According to HSE06-D3(BJ)//r2SCAN+rVV10, a neutral Bi atom on Si's site in clean 2×1 Si(001) with all top-layer sites occupied by antimony (surface supercell of 2.36 nm²) (remark: r2SCAN+rVV10 missed its lab check; its electronic state is in doubt) has an E(layer 3, between dimer rows) − E(layer 9) of -0.18 eV, an energy of the atom in the fourth layer between the dimer rows relative to the ninth layer of -0.15 eV and a ΔE_seg (L9 → L6), <0 favourable of -0.03 eV. According to rev-vdW-DF2//r2SCAN+rVV10, a neutral Te atom on Si's site in clean Si(001)-2×1 at an in-plane strain of +3.0% (surface supercell of 2.51 nm²) (remark: r2SCAN+rVV10 missed its lab check; its electronic state is in doubt) has an E(layer 3, between dimer rows) − E(layer 9) of -0.69 eV, a ΔE_seg (L9 → L3, sub-dimer-row site), <0 favourable of -0.66 eV, an energy of the atom in the fourth layer between the dimer rows relative to the ninth layer of -0.60 eV and a ΔE_seg (L9 → L6), <0 favourable of -0.33 eV.